Simulation summary

With WC, we obtain for Ba2CaF6(11-20) [P-3m1] (8.5 Å slab) (remark: doubtful) a computed minimum direct band gap of 6.547 eV. With HSE, we obtain for the (100) surface of CoNbO4 [C2/m] (17.3 Å film) (remark: doubtful: the cells may differ in a second way, such as a distortion that only some of them made, so their differences needn't come from the stated change) a computed minimum direct band gap of 2.664 eV.